DFT results

At the LDA level, Li2SeO3 in Cc, #9 (remark: doubtful) shows a hole effective mass m_h* harmonically averaged over directions of 2.698 m_e.

According to mBJ, BaSr2Ti3O9 in P-3m1, #164 has a hole effective mass m_h* harmonically averaged over directions of 1.361 m_e.

At the r²SCAN level, CuGaSSe in Cc, #9 shows a hole effective mass m_h* harmonically averaged over directions of 0.306 m_e.

At the GGA-PBE level, tetracalcium trialuminate (Ca4Al6O13) in I-43m, #217 (-2% (001) biaxial strain) (remark: doubtful) shows a hole effective mass m_h* harmonically averaged over directions of 5.601 m_e.

According to r²SCAN+rVV10, Y6ScInN8 in C2/m, #12 has a hole effective mass m_h* harmonically averaged over directions of 0.555 m_e.

At the LDA level, CuAlF2Cl2 in P4mm (remark: doubtful) shows a hole effective mass m_h* harmonically averaged over directions of 2.917 m_e.

According to GGA-PBEsol, ScInAl2O6 in R3, #146 ((0001) plane strained biaxially by -3%, remaining dimensions unchanged) (remark: doubtful) has a hole effective mass m_h* harmonically averaged over directions of 2.019 m_e.

According to r²SCAN, Na2Zr3Cl8 in R3m, #160 has a hole effective mass m_h* harmonically averaged over directions of 2.812 m_e.

At the GGA-PBE level, ZrSiC2 in P6_3mc, #186 shows a hole effective mass m_h* harmonically averaged over directions of 0.691 m_e.

At the mBJ level, YAlN2 in Pmmn, #59 shows a hole effective mass m_h* harmonically averaged over directions of 0.511 m_e.

According to GGA-PBE, SrHfO3 in Cmcm (remark: doubtful) has a hole effective mass m_h* harmonically averaged over directions of 1.814 m_e.

At the LDA level, ScInAlN3 in P3m1, #156 (-2.25% (10-10) biaxial strain) shows a hole effective mass m_h* harmonically averaged over directions of 0.684 m_e and a mean biaxial stress (tension positive) of -11.42 GPa.

According to optB88-vdW, lithium ditungstate (Li2W2O7) in P-1, #2 ((001) plane strained biaxially by +2%, remaining dimensions unchanged) (remark: doubtful) has a hole effective mass m_h* harmonically averaged over directions of 5.158 m_e.

At the PBEsol+D3 level, wurtzite aluminum nitride (-0.8% [0001] uniaxial strain) shows a hole effective mass m_h* harmonically averaged over directions of 0.639 m_e, a strain energy of 0.640 meV/atom and a uniaxial normal stress (compression negative) of -2.474 GPa.

At the GGA-PBE level, Mg2SnGeN4 in Pc, #7 (-1% (001) biaxial strain) shows a hole effective mass m_h* harmonically averaged over directions of 0.488 m_e.

According to GGA-PBEsol, SnWO5 in C2 has a hole effective mass m_h* harmonically averaged over directions of 3.030 m_e.

According to GFN1-xTB (tight binding), ordered Zr0.25Ti0.75O2 in C222, #21 (ε = +1.5% along [010], all other strain components zero) (remark: doubtful) has a hole effective mass m_h* harmonically averaged over directions of 3.807 m_e.

At the GGA-PBEsol level, HfZrTi2O8 in Pm, #6 (ε = +1.5% along [010], all other strain components zero) shows a hole effective mass m_h* harmonically averaged over directions of 2.587 m_e, a strain energy of 1.726 meV/atom and a uniaxial normal stress (compression negative) of 2.042 GPa.

According to GGA-PBEsol, In2GaAlS6 in P-6m2 has a hole effective mass m_h* harmonically averaged over directions of 0.785 m_e.

At the GGA-PBEsol level, GeSi5N8 in I-4 (remark: doubtful) shows a hole effective mass m_h* harmonically averaged over directions of 1.374 m_e.

According to GGA-PBEsol, La2SSe2 in P-6m2 has a hole effective mass m_h* harmonically averaged over directions of 0.432 m_e.

At the LDA level, ScZnAlO4 in R3m, #160 ((0001) plane strained biaxially by +1.5%, remaining dimensions unchanged) (remark: doubtful) shows a hole effective mass m_h* harmonically averaged over directions of 1.701 m_e.

According to LDA, lanthanum aluminate (LaAlO3) in Imma, #74 (-3% (001) biaxial strain) has a hole effective mass m_h* harmonically averaged over directions of 0.941 m_e.

According to LDA, silica (SiO2) in Cc, #9 (shear strain of +2.4% between the [100] and [010] directions) (remark: doubtful) has a hole effective mass m_h* harmonically averaged over directions of 2.908 m_e.

According to PBEsol+D3(BJ), SnZnO2 in P4/nmm, #129 has a hole effective mass m_h* harmonically averaged over directions of 0.643 m_e.

At the LDA level, ordered Ge0.25Si0.75O2 in Cmmm, #65 shows a hole effective mass m_h* harmonically averaged over directions of 1.216 m_e.

At the r²SCAN level, CSi2O6 in C222 (remark: doubtful) shows a hole effective mass m_h* harmonically averaged over directions of 2.485 m_e.

At the LDA level, BaSrZr2O6 in Pmm2, #25 (ε = +2.4% along [001], all other strain components zero) (remark: doubtful) shows a hole effective mass m_h* harmonically averaged over directions of 1.747 m_e.

At the GLLB-SC level, HfZrSi2O8 in I-4, #82 (+2% [001] uniaxial strain) shows a hole effective mass m_h* harmonically averaged over directions of 1.651 m_e.

According to GGA-PBE, magnesium oxide (MgO) in P4_2/mnm, #136 (-1% [001] uniaxial strain) has a hole effective mass m_h* harmonically averaged over directions of 2.032 m_e, a strain energy of 0.537 meV/atom and a uniaxial normal stress (compression negative) of -1.320 GPa.

According to rev-vdW-DF2, Pb4Se3Te in P4mm has a hole effective mass m_h* harmonically averaged over directions of 0.262 m_e.

At the GGA-PBEsol level, Na2FeO3 in Cmc2_1, #36 ((001) plane strained biaxially by +1%, remaining dimensions unchanged) (remark: doubtful: the gap is so narrow that the bands may be inverted) shows a hole effective mass m_h* harmonically averaged over directions of 1.806 m_e.